* HfZrS2Se2, sheet: PW91 calculated smallest direct gap 0.649 eV
* ordered In0.75Al0.25P0.5As0.5 (Pmm2, #25), +3% biaxial strain in the (001) plane: GW (G0W0@PBE) calculated smallest direct gap 0.700 eV